Q: What does r²SCAN give for Al2SeO6 (P42/mnm) (temperature: 300)?
A: The c-axis κ_lat at 300 K from first-principles Boltzmann transport (r²SCAN) is 42.42 W/m·K.

Q: What does r2SCAN+rVV10 give for Cd1 Cs1 Gd1 Te3 (Cmcm, No. 63) (remark: without scattering by spins)?
A: The κ_lat along the a axis at 300 K from the phonon Boltzmann equation in r2SCAN is 1.49 W/m·K, the lattice thermal conductivity along the b axis at 300 K (BTE, r2SCAN) is 0.45 W/m·K, the c-axis κ_lat at 300 K from first-principles Boltzmann transport (r²SCAN) is 1.03 W/m·K, the average lattice thermal conductivity κL at 300 K without isotope scattering (Boltzmann transport equation, r2SCAN) is 1.00 W/m·K and the κL along the highest-κ direction at 300 K (r2SCAN, BTE) is 1.49 W/m·K.

Task: estimate the r2SCAN+rVV10, with independent particles result for Gd1 Ni1 Si3 (Cmmm, No. 65).
Answer: film extinction coefficient at 193 nm 2.54 and film RI at 193 nm 1.68

Q: What does r2SCAN+U, with a whole hole give for Cr4 Cu3 O12 Y1 (Im3̄, No. 204) (element: O, hole: whole) (remark: may be 1 to 2 eV off in a magnet with no gap)?
A: The first-inflection energy of the O 1s absorption edge in r2SCAN with a Hubbard U is 529.3 eV, the position of the lowest-energy peak in the oxygen K-edge X-ray absorption spectrum from r²SCAN+U is 529.8 eV and the E_peak of the most intense O K-edge NEXAFS feature (r2SCAN+U) is 543.5 eV.

Task: estimate the r2SCAN+U result for Ba8Gd4Cu12O27 (C2/m).
Answer: magnetic moment 0.00 μB/atom

Q: What does r²SCAN give for wurtz-stannite Li₂CdSnS₄?
A: The magnetic moment is 0.00 μB/atom.

Q: What does r2SCAN+rVV10 give for In1 Sb1 Se3 (P2₁/m, No. 11)?
A: The electron Fröhlich coupling constant α is 0.65, the Eb of the large electron polaron is 13.3 meV, the electron large-polaron effective mass is 0.214 mₑ, the static dielectric constant ε0 in the Fröhlich polaron model is 64.3 and the average LO phonon energy is 20 meV.

Q: What does r²SCAN give for Li1 Si2 Y2 (P4/mbm, No. 127)?
A: The maximum on-site magnetic moment is 0.09 μB, the μ_0M_s is 0.08 T and the magnitude of the spin polarisation of the Fermi-level density of states is 36 %.

Task: estimate the r2SCAN+rVV10 result for O1 Sb2 Se2 (C2/m, No. 12).
Answer: κL along the highest-κ direction at 300 K (r2SCAN, BTE) 4.56 W/m·K

Task: estimate the r²SCAN result for ordered Mg₀.₅Hg₀.₅SnP₂ (I4̄, No. 82).
Answer: volume per atom 25.2 Å³ per atom

Task: estimate the r²SCAN result for Fe7 Pt6(112̄0) (R3̄m, No. 166).
Answer: work function 4.38 eV

Q: What does r²SCAN give for W3Fe3N (Fd-3m)?
A: The mass density is 14.23 g/cc, the ΔE vs. competing phases is 90 meV per atom, the atomization energy per atom is 6.15 eV/atom and the DOS at the Fermi level is 0.68 per eV per atom.

Q: What does r²SCAN give for Ba7 O2 Sn3(100) (Cmmm, No. 65)?
A: The work function is 2.30 eV.

Q: What does r²SCAN give for Ge4 Hf1 Sc1(102) (Amm2, No. 38)?
A: The surface energy σ is 1.16 J/m2.

Task: estimate the r²SCAN result for O5 Pb1 Ti2 (C2, No. 5).
Answer: magnetic moment 0.00 μB/atom

Q: What does r²SCAN give for BaZn (Pnma)?
A: The volume per atom is 34.8 Å³ per atom.